DFT results

A 2D sheet of rhombohedral GaTe [R-3m] (2 layers) was studied in r2SCAN+D3(BJ), where its E_vac − E_CBM equals 3.90 eV. Within DFT-HSE06, the trigonal KCrOsO6(11-20) surface [P312] (10.2 Å film) (remark: not the ground state; doubtful: this k-mesh is coarse for a metal) is found to have an E_vac − E_CBM of 5.85 eV. A thin (001)-oriented layer of Sr5Sn2 (about 8 Å thick, with Pb for the outermost Sn) was studied in DFT-r2SCAN, where its E_vac − E_CBM equals 2.80 eV. A 2D sheet of triclinic Re2SSe2Te [P-1] (1 layer) was studied in vdW-DF3-opt2, where its E_vac − E_CBM equals 4.09 eV. Within DFT-PBEsol, the orthorhombic K3NbSe2Te2(110) surface [Fmm2] (20.2 Å film) is found to have an E_vac − E_CBM of 3.84 eV. The (100) surface of CsSbF4 [C2] (11.3 Å film) was studied in DFT-PBEsol, where its E_vac − E_CBM equals 2.40 eV. A 2D sheet of monoclinic N2SI2 [P21/c] (1 layer) was studied in MS1, where its E_vac − E_CBM equals 3.76 eV. Within PBEsol+D3, the tetragonal Rb2CdF4(001) surface [I4/mmm] (13.8 Å film) is found to have an E_vac − E_CBM of 1.63 eV. Within DFT-PBEsol, the trigonal RbSnInCl6(11-20) surface [P312] (14.1 Å film) is found to have an E_vac − E_CBM of 3.73 eV. Within DFT-HSE06, the orthorhombic InGa4As4Sb(100) surface [Imm2] (8.3 Å film) is found to have an E_vac − E_CBM of 3.78 eV. Within DFT-HSE06, the monoclinic Na2TiO3(001) surface [C2/c] (7.5 Å film) is found to have an E_vac − E_CBM of 1.18 eV. A neutral Te-on-Se antisite in a sheet of Pt3TeS4Se (36-atom cell) was studied in rev-vdW-DF2 (remark: doubtful), where its E_vac − E_CBM equals 3.91 eV. the tetragonal ZrPbO4(110) surface [I41md] (7.4 Å film) was studied in DFT-PBEsol, where its E_vac − E_CBM equals 6.38 eV. Within DFT-PBEsol, the cubic Ca2NF(001) surface [Fd-3m] (12.3 Å film) is found to have an E_vac − E_CBM of 1.51 eV. The (010) surface of LiAg3Ru2O6 [C2/m] (4.4 Å film) was studied in r2SCAN+rVV10, where its E_vac − E_CBM equals 5.62 eV. Within DFT-r2SCAN, the hexagonal perovskite RbCoCl3(11-20) surface [P63/mmc] (10.4 Å film) (remark: doubtful: the run may have ended in a false, metastable or unconverged electronic or spin state) is found to have an E_vac − E_CBM of 4.83 eV. A sheet of ThOPo [P4/nmm] (1 layer) was studied in r2SCAN+D3(BJ), where its E_vac − E_CBM equals 4.24 eV. the trigonal GaAl3P2As2(11-20) surface [P3m1] (9.8 Å film) was studied in DFT-HSE06, where its E_vac − E_CBM equals 3.70 eV. Within SOGGA, the (100) surface of Ruddlesden-Popper Ba2ZrO4 [I4/mmm] (10.4 Å film) is found to have an E_vac − E_CBM of 1.11 eV. Within DFT-r2SCAN, the tetragonal NaGaO2(110) surface [I-42d] (5.5 Å film) is found to have an E_vac − E_CBM of 2.88 eV. the tetragonal YNbO4(001) surface [I41/a] (13.6 Å film) was studied in DFT-HSE06, where its E_vac − E_CBM equals 2.93 eV. The (11-20) surface of SrCaSi4 [P-3m1] (3.9 Å film) was studied in HSEsol (remark: doubtful: this k-mesh is coarse for a metal), where its E_vac − E_CBM equals 3.68 eV. Within HISS, the monoclinic Ga3AlSeTe5(010) surface [Cm] (8.3 Å film) is found to have an E_vac − E_CBM of 3.80 eV. Within DFT-PBEsol, the full-Heusler Ba2AuSb(110) surface (5.7 Å film) is found to have an E_vac − E_CBM of 2.59 eV. Within N12-SX, the trigonal In5AlAs6(10-10) surface [P31m] (12.7 Å film) is found to have an E_vac − E_CBM of 3.63 eV. the rhombohedral ordered PbSe0.5Te0.5(11-20) surface [R3m] (4.3 Å film) was studied in HSEsol, where its E_vac − E_CBM equals 3.53 eV. Within DFT-r2SCAN, the orthorhombic Mn2HfWO8(010) surface [Cmmm] (3.5 Å film) (remark: not the ground state) is found to have an E_vac − E_CBM of 6.01 eV. the monoclinic LaScNiS3(010) surface [P21/m] (5.6 Å film) was studied in DFT-r2SCAN, where its E_vac − E_CBM equals 3.69 eV. Within LDA+U, Sb substituting for Pt in a sheet of MnPt3O8 (1 in 9) is found to have an E_vac − E_CBM of 6.59 eV. Within DFT-HSE06, the tetragonal KAuTe2(100) surface [P4/mbm] (16.1 Å film) is found to have an E_vac − E_CBM of 4.12 eV. Within DFT-PBEsol, the rhombohedral Cd4ZnS4Te(11-20) surface [R3m] (4.1 Å film) is found to have an E_vac − E_CBM of 3.68 eV. Within HISS, the tetragonal GdNbO4(101) surface [I41/a] (9.4 Å film) is found to have an E_vac − E_CBM of 1.06 eV.